DFT results

hybrid DFT (HSE06) gives the zirconium–calcium complex (ZrY–CaY) in cubic yttria (charge +1, spin 1/2, on the Y site with 6 O at a mean 2.28 Å and the Y site with 6 O at a mean 2.28 Å, about C1 symmetry, nucleus: O with 4 Y at 2.25 to 2.34 Å, 2.85 Å from the atom with the most spin) a ¹⁷O principal hyperfine coupling constant (smallest in magnitude) of 3.03 MHz, an intermediate-magnitude principal value of the ¹⁷O hyperfine tensor of 3.12 MHz, a ¹⁷O principal hyperfine coupling constant (largest in magnitude) of -27.1 MHz and a core spin-polarisation contribution to A_iso(¹⁷O) of 8.55 MHz.
hybrid DFT (HSE06) gives the gallium–carbon complex (GaAl–CO) in alpha-aluminum oxide (space group R-3c, rhombohedral) (charge 0, spin 1, about C1 symmetry, nucleus: O with 4 Al at 1.86 to 1.99 Å, 2.73 Å from the atom with the most spin, mean of 2 alike) a ¹⁷O principal hyperfine coupling constant (smallest in magnitude) of -8.60 MHz, an intermediate-magnitude principal value of the ¹⁷O hyperfine tensor of -8.72 MHz, a ¹⁷O principal hyperfine coupling constant (largest in magnitude) of -18.8 MHz and a core spin-polarisation contribution to A_iso(¹⁷O) of 2.42 MHz.
hybrid DFT (HSE06) predicts that ruthenium on the tin site (RuSn) in rutile tin dioxide (space group P42/mnm, tetragonal) (charge +1, spin 3/2, about D2h symmetry, nucleus: O with 3 Sn at 2.05 to 2.07 Å, 3.62 Å from the atom with the most spin, mean of 4 alike) has a ¹⁷O principal hyperfine coupling constant (smallest in magnitude) of 0.04 MHz, an intermediate-magnitude principal value of the ¹⁷O hyperfine tensor of 0.14 MHz, a ¹⁷O principal hyperfine coupling constant (largest in magnitude) of -0.59 MHz and a core spin-polarisation contribution to A_iso(¹⁷O) of 0.06 MHz.
hybrid DFT (HSE06) predicts that the magnesium–carbon complex (MgHf–CO) in monoclinic hafnia (space group P21/c, monoclinic) (charge -1, spin 1/2, on the O site with 3 Hf at a mean 2.08 Å, about C1 symmetry, nucleus: O with 1 C at 1.39 Å, 1 Mg at 2.12 Å and 2 Hf at 2.22 to 2.72 Å, 1.39 Å from the atom with the most spin) (remark: this charge is never the stable one) has a ¹⁷O principal hyperfine coupling constant (smallest in magnitude) of 2.18 MHz, an intermediate-magnitude principal value of the ¹⁷O hyperfine tensor of 5.08 MHz, a ¹⁷O principal hyperfine coupling constant (largest in magnitude) of -51.0 MHz and a core spin-polarisation contribution to A_iso(¹⁷O) of 14.6 MHz.
hybrid DFT (HSE06) predicts that the lanthanum–aluminum complex (LaHf–AlHf) in HfZrO4 (HZO) (space group Pc, monoclinic) (polar orthorhombic phase, Hf and Zr in alternate (001) planes, charge -1, spin 1/2, about C1 symmetry, nucleus: O with 1 Al at 2.00 Å, 1 Hf at 2.08 Å, 1 O at 2.20 Å and 1 Zr at 2.22 Å, 2.2 Å from the atom with the most spin) (remark: this charge is never the stable one) has a ¹⁷O principal hyperfine coupling constant (smallest in magnitude) of -11.3 MHz, an intermediate-magnitude principal value of the ¹⁷O hyperfine tensor of -12.5 MHz, a ¹⁷O principal hyperfine coupling constant (largest in magnitude) of -185 MHz and a core spin-polarisation contribution to A_iso(¹⁷O) of 49.3 MHz.
hybrid DFT (HSE06) predicts that the nitrogen–lithium complex (NO–LiGa) in beta-gallium(III) oxide (charge +1, spin 1, on the Ga site with 4 O at a mean 1.84 Å and the O site with 3 Ga at a mean 1.91 Å, about C1 symmetry, nucleus: O with 1 N at 1.27 Å, 1 Li at 1.92 Å and 1 Ga at 1.99 Å, 1.27 Å from the atom with the most spin) has a ¹⁷O principal hyperfine coupling constant (smallest in magnitude) of 13.2 MHz, an intermediate-magnitude principal value of the ¹⁷O hyperfine tensor of -31.1 MHz, a ¹⁷O principal hyperfine coupling constant (largest in magnitude) of -52.6 MHz and a core spin-polarisation contribution to A_iso(¹⁷O) of 28.8 MHz.
hybrid DFT (HSE06) gives N on O's site next to N on O's site in MgO (space group Fm-3m) (charge -1, spin 1/2, about D2h symmetry, nucleus: O with 6 Mg at 2.08 to 2.14 Å, 3.02 Å from the atom with the most spin, mean of 8 alike) a ¹⁷O principal hyperfine coupling constant (smallest in magnitude) of 0.35 MHz, an intermediate-magnitude principal value of the ¹⁷O hyperfine tensor of 0.37 MHz, a ¹⁷O principal hyperfine coupling constant (largest in magnitude) of -2.14 MHz and a core spin-polarisation contribution to A_iso(¹⁷O) of 0.52 MHz.
hybrid DFT (HSE06) gives Pd on Ti's site in rutile TiO2 (space group P42/mnm) (charge -2, spin 1, about D2h symmetry, nucleus: O with 3 Ti at 1.95 to 1.96 Å, 4.55 Å from the atom with the most spin, mean of 2 alike) a ¹⁷O principal hyperfine coupling constant (smallest in magnitude) of -0.29 MHz, an intermediate-magnitude principal value of the ¹⁷O hyperfine tensor of -0.47 MHz, a ¹⁷O principal hyperfine coupling constant (largest in magnitude) of -1.63 MHz and a core spin-polarisation contribution to A_iso(¹⁷O) of -0.01 MHz.
hybrid DFT (HSE06) predicts that vanadium (V, which isn't a vacancy) on Ti's site in tetragonal SrTiO3 (space group I4/mcm) (charge -1, spin 1, about C1 symmetry, nucleus: O with 1 Ti at 1.93 Å, 1 V at 1.96 Å and 4 Sr at 2.68 to 2.81 Å, 1.96 Å from the atom with the most spin) (remark: some of the distortion may be the host's own) has a ¹⁷O principal hyperfine coupling constant (smallest in magnitude) of 0.00 MHz, an intermediate-magnitude principal value of the ¹⁷O hyperfine tensor of 4.30 MHz, a ¹⁷O principal hyperfine coupling constant (largest in magnitude) of 6.00 MHz and a core spin-polarisation contribution to A_iso(¹⁷O) of -0.41 MHz.
hybrid DFT (HSE06) predicts that silver on the silicon site (AgSi) in α-quartz silica (charge +1, spin 1, about C1 symmetry, nucleus: O with 1 Si at 1.70 Å and 1 Ag at 2.23 Å, 2.94 Å from the atom with the most spin) (remark: a lower, rearranged state exists; may be spin-contaminated) has a ¹⁷O principal hyperfine coupling constant (smallest in magnitude) of 43.7 MHz, an intermediate-magnitude principal value of the ¹⁷O hyperfine tensor of 45.8 MHz, a ¹⁷O principal hyperfine coupling constant (largest in magnitude) of -156 MHz and a core spin-polarisation contribution to A_iso(¹⁷O) of 56.5 MHz.
hybrid DFT (HSE06) gives the tantalum–calcium complex (TaZr–CaZr) in monoclinic zirconium dioxide (space group P21/c, monoclinic) (charge 0, spin 1/2, about C1 symmetry, nucleus: O with 2 Zr at 2.01 Å and 1 Ca at 2.31 Å, 2.89 Å from the atom with the most spin) (remark: this charge is never the stable one) a ¹⁷O principal hyperfine coupling constant (smallest in magnitude) of 0.62 MHz, an intermediate-magnitude principal value of the ¹⁷O hyperfine tensor of 0.78 MHz, a ¹⁷O principal hyperfine coupling constant (largest in magnitude) of -10.7 MHz and a core spin-polarisation contribution to A_iso(¹⁷O) of 3.04 MHz.
hybrid DFT (HSE06) gives the hydrogen–hafnium complex (H(i)–Hf(Ge)) in α-quartz germania (charge 0, spin 1/2, about C1 symmetry, nucleus: O with 2 Ge at 1.73 to 1.78 Å, 1.78 Å from the atom with the most spin) (remark: this charge is never the stable one) a ¹⁷O principal hyperfine coupling constant (smallest in magnitude) of -34.6 MHz, an intermediate-magnitude principal value of the ¹⁷O hyperfine tensor of -34.9 MHz, a ¹⁷O principal hyperfine coupling constant (largest in magnitude) of -46.8 MHz and a core spin-polarisation contribution to A_iso(¹⁷O) of 1.99 MHz.
hybrid DFT (HSE06) gives the sulfur–copper complex (SO–CuZn) in wurtzite zinc oxide (charge +2, spin 1/2, about C1 symmetry, nucleus: O with 4 Zn at 1.97 to 2.00 Å, 2.87 Å from the atom with the most spin) a ¹⁷O principal hyperfine coupling constant (smallest in magnitude) of -0.36 MHz, an intermediate-magnitude principal value of the ¹⁷O hyperfine tensor of -0.39 MHz, a ¹⁷O principal hyperfine coupling constant (largest in magnitude) of -5.18 MHz and a core spin-polarisation contribution to A_iso(¹⁷O) of 1.10 MHz.
hybrid DFT (HSE06) gives the vacancy–aluminum complex (VO–AlLa) in A-type lanthana (charge +1, spin 1/2, on the O site with 6 La at a mean 2.73 Å, about Cs symmetry, nucleus: O with 1 Al at 1.80 Å and 3 La at 2.52 to 2.68 Å, 5.4 Å from the atom with the most spin, mean of 2 alike) a ¹⁷O principal hyperfine coupling constant (smallest in magnitude) of -5.81 MHz, an intermediate-magnitude principal value of the ¹⁷O hyperfine tensor of -5.97 MHz, a ¹⁷O principal hyperfine coupling constant (largest in magnitude) of -10.2 MHz and a core spin-polarisation contribution to A_iso(¹⁷O) of 0.98 MHz.
hybrid DFT (HSE06) gives phosphorus on the silicon site (PSi) in tetragonal ZrSiO4 (zirconium silicate) (space group I41/amd, tetragonal) (charge -2, spin 1/2, about C1 symmetry, nucleus: O with 1 Si at 1.67 Å and 2 Zr at 2.12 to 2.14 Å, 2.72 Å from the atom with the most spin) (remark: this charge is never the stable one) a ¹⁷O principal hyperfine coupling constant (smallest in magnitude) of -15.3 MHz, an intermediate-magnitude principal value of the ¹⁷O hyperfine tensor of -15.5 MHz, a ¹⁷O principal hyperfine coupling constant (largest in magnitude) of -20.6 MHz and a core spin-polarisation contribution to A_iso(¹⁷O) of 0.87 MHz.
hybrid DFT (HSE06) predicts that the vacancy–oxygen complex (VGa–OP) in cubic gallium phosphide (charge 0, spin 1, about C3v symmetry, nucleus: O with 3 Ga at 1.99 Å, part of the defect, 4.25 Å from the atom with the most spin) has a ¹⁷O principal hyperfine coupling constant (smallest in magnitude) of 0.84 MHz, an intermediate-magnitude principal value of the ¹⁷O hyperfine tensor of 0.84 MHz, a ¹⁷O principal hyperfine coupling constant (largest in magnitude) of 0.87 MHz and a core spin-polarisation contribution to A_iso(¹⁷O) of 0.13 MHz.
hybrid DFT (HSE06) predicts that the tungsten–lithium complex (WIn–LiZn) in monoclinic InGaZnO4 (IGZO) (space group P2/m, monoclinic) (Ga and Zn ordered in rows, charge +1, spin 1/2, on the In site with 6 O at a mean 2.19 Å, about C1 symmetry, nucleus: O with 1 W at 2.00 Å, 1 Zn at 2.06 Å and 2 In at 2.22 to 2.24 Å, 2.0 Å from the atom with the most spin) (remark: sensitive to the k-mesh) has a ¹⁷O principal hyperfine coupling constant (smallest in magnitude) of 3.07 MHz, an intermediate-magnitude principal value of the ¹⁷O hyperfine tensor of 3.21 MHz, a ¹⁷O principal hyperfine coupling constant (largest in magnitude) of -15.2 MHz and a core spin-polarisation contribution to A_iso(¹⁷O) of 2.78 MHz.